Simulation summary

r2SCAN+rVV10 run on vacuum-separated Hf₀.₅Zr₀.₅O₂ (101) slab containing 8 cation planes and constructed from the non-centrosymmetric orthorhombic structure (space group Pca2_1), [001] polar axis, Hf and Zr on alternating atomic planes, HCl adsorbed on both surfaces at 3 per 37 Å² each (remark: not checked against measurements; it may have no barrier to the lower form; only metastable) finished: change from the bulk in the spacing between cation layers 7 and 8 (counted from the polarization's positive face) = 5.4 %